Calculated properties

- gaseous SnF4(py), name: tetrafluoro(pyridine)tin: binary-encounter-Bethe (BEB) theory on Hartree-Fock orbitals with an ωB97M-V threshold (remark: not checked against measurements) electron-impact total ionization cross section (TICS) at 12 eV 0.119 Å², electron-impact total ionization cross section (TICS) at 15 eV 0.725 Å², electron-impact total ionization cross section (TICS) at 20 eV 2.99 Å², electron-impact total ionization cross section (TICS) at 30 eV 8.31 Å², electron-impact total ionization cross section (TICS) at 50 eV 13.9 Å², electron-impact total ionization cross section (TICS) at 70 eV 15.9 Å²
- gaseous WF5(OtBu), name: (tert-butoxo)pentafluorotungsten: binary-encounter-Bethe (BEB) theory on Hartree-Fock orbitals with an ωB97M-V threshold (remark: not checked against measurements; Hartree-Fock's electronic state may differ from DFT's) electron-impact total ionization cross section (TICS) at 12 eV 0.0316 Å², electron-impact total ionization cross section (TICS) at 15 eV 0.486 Å², electron-impact total ionization cross section (TICS) at 20 eV 2.79 Å², electron-impact total ionization cross section (TICS) at 30 eV 8.69 Å², electron-impact total ionization cross section (TICS) at 50 eV 15.0 Å², electron-impact total ionization cross section (TICS) at 70 eV 17.4 Å²
- gaseous SiH3(iPr), name: isopropylsilane: binary-encounter-Bethe (BEB) theory on Hartree-Fock orbitals with an ωB97M-V threshold (remark: not checked against measurements) electron-impact total ionization cross section (TICS) at 12 eV 0.227 Å², electron-impact total ionization cross section (TICS) at 15 eV 1.34 Å², electron-impact total ionization cross section (TICS) at 20 eV 4.23 Å², electron-impact total ionization cross section (TICS) at 30 eV 8.49 Å², electron-impact total ionization cross section (TICS) at 50 eV 11.8 Å², electron-impact total ionization cross section (TICS) at 70 eV 12.4 Å²
- gaseous GeCl3(OtBu), name: (tert-butoxy)trichlorogermane: binary-encounter-Bethe (BEB) theory on Hartree-Fock orbitals with an ωB97M-V threshold (remark: not checked against measurements) electron-impact total ionization cross section (TICS) at 12 eV 0.140 Å², electron-impact total ionization cross section (TICS) at 15 eV 1.59 Å², electron-impact total ionization cross section (TICS) at 20 eV 6.65 Å², electron-impact total ionization cross section (TICS) at 30 eV 14.3 Å², electron-impact total ionization cross section (TICS) at 50 eV 21.0 Å², electron-impact total ionization cross section (TICS) at 70 eV 22.5 Å²
- gaseous CH2ClBr, name: bromochloromethane: binary-encounter-Bethe (BEB) theory on Hartree-Fock orbitals with an ωB97M-V threshold (remark: not checked against measurements) electron-impact total ionization cross section (TICS) at 12 eV 0.374 Å², electron-impact total ionization cross section (TICS) at 15 eV 1.68 Å², electron-impact total ionization cross section (TICS) at 20 eV 3.98 Å², electron-impact total ionization cross section (TICS) at 30 eV 7.04 Å², electron-impact total ionization cross section (TICS) at 50 eV 9.39 Å², electron-impact total ionization cross section (TICS) at 70 eV 9.74 Å²
- gaseous MeCH=NH, name: ethanimine: binary-encounter-Bethe (BEB) theory on Hartree-Fock orbitals with an ωB97M-V threshold (remark: not checked against measurements) electron-impact total ionization cross section (TICS) at 12 eV 0.215 Å², electron-impact total ionization cross section (TICS) at 15 eV 0.793 Å², electron-impact total ionization cross section (TICS) at 20 eV 2.23 Å², electron-impact total ionization cross section (TICS) at 30 eV 4.56 Å², electron-impact total ionization cross section (TICS) at 50 eV 6.63 Å², electron-impact total ionization cross section (TICS) at 70 eV 7.14 Å²
- gaseous P2, name: diphosphorus: binary-encounter-Bethe (BEB) theory on Hartree-Fock orbitals with an ωB97M-V threshold (remark: not checked against measurements) electron-impact total ionization cross section (TICS) at 12 eV 0.741 Å², electron-impact total ionization cross section (TICS) at 15 eV 2.21 Å², electron-impact total ionization cross section (TICS) at 20 eV 4.15 Å², electron-impact total ionization cross section (TICS) at 30 eV 6.31 Å², electron-impact total ionization cross section (TICS) at 50 eV 7.45 Å², electron-impact total ionization cross section (TICS) at 70 eV 7.30 Å²
- gaseous Bi(OH)3, name: trihydroxobismuth: binary-encounter-Bethe (BEB) theory on Hartree-Fock orbitals with an ωB97M-V threshold (remark: not checked against measurements) electron-impact total ionization cross section (TICS) at 12 eV 0.147 Å², electron-impact total ionization cross section (TICS) at 15 eV 0.789 Å², electron-impact total ionization cross section (TICS) at 20 eV 2.55 Å², electron-impact total ionization cross section (TICS) at 30 eV 5.41 Å², electron-impact total ionization cross section (TICS) at 50 eV 8.04 Å², electron-impact total ionization cross section (TICS) at 70 eV 8.86 Å²
- gaseous SiF(OH), name: fluoro(hydroxo)silicon: binary-encounter-Bethe (BEB) theory on Hartree-Fock orbitals with an ωB97M-V threshold (remark: not checked against measurements) electron-impact total ionization cross section (TICS) at 12 eV 0.216 Å², electron-impact total ionization cross section (TICS) at 15 eV 0.645 Å², electron-impact total ionization cross section (TICS) at 20 eV 1.56 Å², electron-impact total ionization cross section (TICS) at 30 eV 3.25 Å², electron-impact total ionization cross section (TICS) at 50 eV 4.77 Å², electron-impact total ionization cross section (TICS) at 70 eV 5.26 Å²
- gaseous CrOBr2, name: dibromooxochromium: binary-encounter-Bethe (BEB) theory on Hartree-Fock orbitals with an ωB97M-V threshold (remark: not checked against measurements; its ionization threshold is unsure; Hartree-Fock's electronic state may differ from DFT's) electron-impact total ionization cross section (TICS) at 12 eV 0.330 Å², electron-impact total ionization cross section (TICS) at 15 eV 2.12 Å², electron-impact total ionization cross section (TICS) at 20 eV 4.90 Å², electron-impact total ionization cross section (TICS) at 30 eV 8.45 Å², electron-impact total ionization cross section (TICS) at 50 eV 11.1 Å², electron-impact total ionization cross section (TICS) at 70 eV 11.6 Å²
- gaseous C2F5CH2OH, name: 2,2,3,3,3-pentafluoro-1-propanol: binary-encounter-Bethe (BEB) theory on Hartree-Fock orbitals with an ωB97M-V threshold (remark: not checked against measurements) electron-impact total ionization cross section (TICS) at 12 eV 0.0275 Å², electron-impact total ionization cross section (TICS) at 15 eV 0.229 Å², electron-impact total ionization cross section (TICS) at 20 eV 1.07 Å², electron-impact total ionization cross section (TICS) at 30 eV 4.24 Å², electron-impact total ionization cross section (TICS) at 50 eV 8.25 Å², electron-impact total ionization cross section (TICS) at 70 eV 10.1 Å²
- gaseous MeCHO, name: acetaldehyde: binary-encounter-Bethe (BEB) theory on Hartree-Fock orbitals with an ωB97M-V threshold (remark: not checked against measurements) electron-impact total ionization cross section (TICS) at 12 eV 0.163 Å², electron-impact total ionization cross section (TICS) at 15 eV 0.485 Å², electron-impact total ionization cross section (TICS) at 20 eV 1.56 Å², electron-impact total ionization cross section (TICS) at 30 eV 3.58 Å², electron-impact total ionization cross section (TICS) at 50 eV 5.50 Å², electron-impact total ionization cross section (TICS) at 70 eV 6.09 Å²
- gaseous GaEtCl2, name: dichloro(ethyl)gallium: binary-encounter-Bethe (BEB) theory on Hartree-Fock orbitals with an ωB97M-V threshold (remark: not checked against measurements) electron-impact total ionization cross section (TICS) at 12 eV 0.155 Å², electron-impact total ionization cross section (TICS) at 15 eV 1.50 Å², electron-impact total ionization cross section (TICS) at 20 eV 4.84 Å², electron-impact total ionization cross section (TICS) at 30 eV 9.42 Å², electron-impact total ionization cross section (TICS) at 50 eV 13.2 Å², electron-impact total ionization cross section (TICS) at 70 eV 14.0 Å²
- gaseous SiOCl(OH), name: chloro(hydroxo)oxosilicon: binary-encounter-Bethe (BEB) theory on Hartree-Fock orbitals with an ωB97M-V threshold (remark: not checked against measurements) electron-impact total ionization cross section (TICS) at 12 eV 0.134 Å², electron-impact total ionization cross section (TICS) at 15 eV 0.720 Å², electron-impact total ionization cross section (TICS) at 20 eV 2.43 Å², electron-impact total ionization cross section (TICS) at 30 eV 5.17 Å², electron-impact total ionization cross section (TICS) at 50 eV 7.68 Å², electron-impact total ionization cross section (TICS) at 70 eV 8.42 Å²
- gaseous ZrCl3(OCH2CF3), name: trichloro(2,2,2-trifluoroethoxo)zirconium: binary-encounter-Bethe (BEB) theory on Hartree-Fock orbitals with an ωB97M-V threshold (remark: not checked against measurements; Hartree-Fock's electronic state may differ from DFT's) electron-impact total ionization cross section (TICS) at 12 eV 0.0336 Å², electron-impact total ionization cross section (TICS) at 15 eV 1.18 Å², electron-impact total ionization cross section (TICS) at 20 eV 4.89 Å², electron-impact total ionization cross section (TICS) at 30 eV 11.0 Å², electron-impact total ionization cross section (TICS) at 50 eV 16.9 Å², electron-impact total ionization cross section (TICS) at 70 eV 18.8 Å²
- gaseous InCl2(OEt), name: dichloro(ethoxo)indium: binary-encounter-Bethe (BEB) theory on Hartree-Fock orbitals with an ωB97M-V threshold (remark: not checked against measurements) electron-impact total ionization cross section (TICS) at 12 eV 0.337 Å², electron-impact total ionization cross section (TICS) at 15 eV 1.79 Å², electron-impact total ionization cross section (TICS) at 20 eV 5.40 Å², electron-impact total ionization cross section (TICS) at 30 eV 10.5 Å², electron-impact total ionization cross section (TICS) at 50 eV 15.1 Å², electron-impact total ionization cross section (TICS) at 70 eV 16.2 Å²
- gaseous Si(OMe)3(OCH2CF3), name: trimethoxy(2,2,2-trifluoroethoxy)silane: binary-encounter-Bethe (BEB) theory on Hartree-Fock orbitals with an ωB97M-V threshold (remark: not checked against measurements) electron-impact total ionization cross section (TICS) at 12 eV 0.212 Å², electron-impact total ionization cross section (TICS) at 15 eV 1.19 Å², electron-impact total ionization cross section (TICS) at 20 eV 4.34 Å², electron-impact total ionization cross section (TICS) at 30 eV 11.3 Å², electron-impact total ionization cross section (TICS) at 50 eV 18.6 Å², electron-impact total ionization cross section (TICS) at 70 eV 21.3 Å²
- gaseous Si(vinyl)Cl3, name: trichloro(vinyl)silane: binary-encounter-Bethe (BEB) theory on Hartree-Fock orbitals with an ωB97M-V threshold (remark: not checked against measurements) electron-impact total ionization cross section (TICS) at 12 eV 0.151 Å², electron-impact total ionization cross section (TICS) at 15 eV 1.52 Å², electron-impact total ionization cross section (TICS) at 20 eV 5.21 Å², electron-impact total ionization cross section (TICS) at 30 eV 10.5 Å², electron-impact total ionization cross section (TICS) at 50 eV 14.9 Å², electron-impact total ionization cross section (TICS) at 70 eV 15.8 Å²
- gaseous ZrCl4(OH2), name: aquatetrachlorozirconium: binary-encounter-Bethe (BEB) theory on Hartree-Fock orbitals with an ωB97M-V threshold (remark: not checked against measurements; Hartree-Fock's electronic state may differ from DFT's) electron-impact total ionization cross section (TICS) at 12 eV 0.166 Å², electron-impact total ionization cross section (TICS) at 15 eV 1.92 Å², electron-impact total ionization cross section (TICS) at 20 eV 6.35 Å², electron-impact total ionization cross section (TICS) at 30 eV 12.1 Å², electron-impact total ionization cross section (TICS) at 50 eV 16.8 Å², electron-impact total ionization cross section (TICS) at 70 eV 17.9 Å²
- gaseous CF3OCF=CF2, name: perfluoro(methyl vinyl ether): binary-encounter-Bethe (BEB) theory on Hartree-Fock orbitals with an ωB97M-V threshold (remark: not checked against measurements) electron-impact total ionization cross section (TICS) at 12 eV 0.134 Å², electron-impact total ionization cross section (TICS) at 15 eV 0.388 Å², electron-impact total ionization cross section (TICS) at 20 eV 0.959 Å², electron-impact total ionization cross section (TICS) at 30 eV 3.80 Å², electron-impact total ionization cross section (TICS) at 50 eV 7.69 Å², electron-impact total ionization cross section (TICS) at 70 eV 9.54 Å²
- gaseous HfHCl3, name: trichlorohydridohafnium: binary-encounter-Bethe (BEB) theory on Hartree-Fock orbitals with an ωB97M-V threshold (remark: not checked against measurements; Hartree-Fock's electronic state may differ from DFT's) electron-impact total ionization cross section (TICS) at 12 eV 0.0272 Å², electron-impact total ionization cross section (TICS) at 15 eV 1.14 Å², electron-impact total ionization cross section (TICS) at 20 eV 4.61 Å², electron-impact total ionization cross section (TICS) at 30 eV 8.91 Å², electron-impact total ionization cross section (TICS) at 50 eV 12.2 Å², electron-impact total ionization cross section (TICS) at 70 eV 12.9 Å²
- gaseous CoF(OH), name: fluoro(hydroxo)cobalt: binary-encounter-Bethe (BEB) theory on Hartree-Fock orbitals with an ωB97M-V threshold (remark: not checked against measurements; its ionization threshold is unsure; Hartree-Fock's electronic state may differ from DFT's) electron-impact total ionization cross section (TICS) at 12 eV 0.0987 Å², electron-impact total ionization cross section (TICS) at 15 eV 0.389 Å², electron-impact total ionization cross section (TICS) at 20 eV 1.30 Å², electron-impact total ionization cross section (TICS) at 30 eV 2.97 Å², electron-impact total ionization cross section (TICS) at 50 eV 4.71 Å², electron-impact total ionization cross section (TICS) at 70 eV 5.43 Å²
- gaseous NFBr, name: bromofluoronitrogen: binary-encounter-Bethe (BEB) theory on Hartree-Fock orbitals with an ωB97M-V threshold (remark: not checked against measurements) electron-impact total ionization cross section (TICS) at 12 eV 0.0818 Å², electron-impact total ionization cross section (TICS) at 15 eV 0.705 Å², electron-impact total ionization cross section (TICS) at 20 eV 1.86 Å², electron-impact total ionization cross section (TICS) at 30 eV 3.72 Å², electron-impact total ionization cross section (TICS) at 50 eV 5.43 Å², electron-impact total ionization cross section (TICS) at 70 eV 5.93 Å²
- gaseous SiF3(OAc), name: (acetato)trifluorosilane: binary-encounter-Bethe (BEB) theory on Hartree-Fock orbitals with an ωB97M-V threshold (remark: not checked against measurements) electron-impact total ionization cross section (TICS) at 12 eV 0.0398 Å², electron-impact total ionization cross section (TICS) at 15 eV 0.270 Å², electron-impact total ionization cross section (TICS) at 20 eV 1.35 Å², electron-impact total ionization cross section (TICS) at 30 eV 4.80 Å², electron-impact total ionization cross section (TICS) at 50 eV 8.67 Å², electron-impact total ionization cross section (TICS) at 70 eV 10.3 Å²
- gaseous TiMeCl3, name: trichloro(methyl)titanium: binary-encounter-Bethe (BEB) theory on Hartree-Fock orbitals with an ωB97M-V threshold (remark: not checked against measurements; Hartree-Fock's electronic state may differ from DFT's) electron-impact total ionization cross section (TICS) at 12 eV 0.233 Å², electron-impact total ionization cross section (TICS) at 15 eV 1.56 Å², electron-impact total ionization cross section (TICS) at 20 eV 5.33 Å², electron-impact total ionization cross section (TICS) at 30 eV 10.3 Å², electron-impact total ionization cross section (TICS) at 50 eV 14.3 Å², electron-impact total ionization cross section (TICS) at 70 eV 15.1 Å²
- gaseous GeHMe2Cl, name: chlorodimethylgermane: binary-encounter-Bethe (BEB) theory on Hartree-Fock orbitals with an ωB97M-V threshold (remark: not checked against measurements) electron-impact total ionization cross section (TICS) at 12 eV 0.245 Å², electron-impact total ionization cross section (TICS) at 15 eV 1.49 Å², electron-impact total ionization cross section (TICS) at 20 eV 4.50 Å², electron-impact total ionization cross section (TICS) at 30 eV 8.72 Å², electron-impact total ionization cross section (TICS) at 50 eV 12.0 Å², electron-impact total ionization cross section (TICS) at 70 eV 12.5 Å²
- gaseous GeCl3(OiPr), name: trichloro(isopropoxy)germane: binary-encounter-Bethe (BEB) theory on Hartree-Fock orbitals with an ωB97M-V threshold (remark: not checked against measurements) electron-impact total ionization cross section (TICS) at 12 eV 0.119 Å², electron-impact total ionization cross section (TICS) at 15 eV 1.41 Å², electron-impact total ionization cross section (TICS) at 20 eV 5.96 Å², electron-impact total ionization cross section (TICS) at 30 eV 12.8 Å², electron-impact total ionization cross section (TICS) at 50 eV 18.7 Å², electron-impact total ionization cross section (TICS) at 70 eV 20.1 Å²
- gaseous BHBr2, name: dibromoborane: binary-encounter-Bethe (BEB) theory on Hartree-Fock orbitals with an ωB97M-V threshold (remark: not checked against measurements) electron-impact total ionization cross section (TICS) at 12 eV 0.256 Å², electron-impact total ionization cross section (TICS) at 15 eV 1.65 Å², electron-impact total ionization cross section (TICS) at 20 eV 4.19 Å², electron-impact total ionization cross section (TICS) at 30 eV 7.34 Å², electron-impact total ionization cross section (TICS) at 50 eV 9.55 Å², electron-impact total ionization cross section (TICS) at 70 eV 9.75 Å²
- gaseous CoCl2Br, name: bromodichlorocobalt: binary-encounter-Bethe (BEB) theory on Hartree-Fock orbitals with an ωB97M-V threshold (remark: not checked against measurements; Hartree-Fock's electronic state may differ from DFT's) electron-impact total ionization cross section (TICS) at 12 eV 0.0787 Å², electron-impact total ionization cross section (TICS) at 15 eV 1.32 Å², electron-impact total ionization cross section (TICS) at 20 eV 4.39 Å², electron-impact total ionization cross section (TICS) at 30 eV 8.24 Å², electron-impact total ionization cross section (TICS) at 50 eV 11.4 Å², electron-impact total ionization cross section (TICS) at 70 eV 12.0 Å²
- gaseous Hf(CF3)(OMe)3, name: trimethoxo(trifluoromethyl)hafnium: binary-encounter-Bethe (BEB) theory on Hartree-Fock orbitals with an ωB97M-V threshold (remark: not checked against measurements; Hartree-Fock's electronic state may differ from DFT's) electron-impact total ionization cross section (TICS) at 12 eV 0.148 Å², electron-impact total ionization cross section (TICS) at 15 eV 1.25 Å², electron-impact total ionization cross section (TICS) at 20 eV 4.27 Å², electron-impact total ionization cross section (TICS) at 30 eV 10.6 Å², electron-impact total ionization cross section (TICS) at 50 eV 17.0 Å², electron-impact total ionization cross section (TICS) at 70 eV 19.3 Å²
- gaseous tBuCl, name: tert-butyl chloride: binary-encounter-Bethe (BEB) theory on Hartree-Fock orbitals with an ωB97M-V threshold (remark: not checked against measurements) electron-impact total ionization cross section (TICS) at 12 eV 0.343 Å², electron-impact total ionization cross section (TICS) at 15 eV 1.45 Å², electron-impact total ionization cross section (TICS) at 20 eV 4.49 Å², electron-impact total ionization cross section (TICS) at 30 eV 9.09 Å², electron-impact total ionization cross section (TICS) at 50 eV 13.0 Å², electron-impact total ionization cross section (TICS) at 70 eV 13.8 Å²
- gaseous BeMe2, name: dimethylberyllium: binary-encounter-Bethe (BEB) theory on Hartree-Fock orbitals with an ωB97M-V threshold (remark: not checked against measurements) electron-impact total ionization cross section (TICS) at 12 eV 0.184 Å², electron-impact total ionization cross section (TICS) at 15 eV 0.966 Å², electron-impact total ionization cross section (TICS) at 20 eV 3.04 Å², electron-impact total ionization cross section (TICS) at 30 eV 5.72 Å², electron-impact total ionization cross section (TICS) at 50 eV 7.76 Å², electron-impact total ionization cross section (TICS) at 70 eV 8.08 Å²